Compound  System  Functional  Remark  Molecular adsorption energy (negative if bound) [eV]
bare Ru(0001)  tricarbonyl(trimethylenemethane)ruthenium adsorbed on a full inhibitor layer of CF3COOH (bound by CF3COOH → C2O2F3* + ½ H2; 6.3 per nm²), 1.57 nm² cell  optB88-vdW//r2SCAN+rVV10  not checked against measurements  -0.45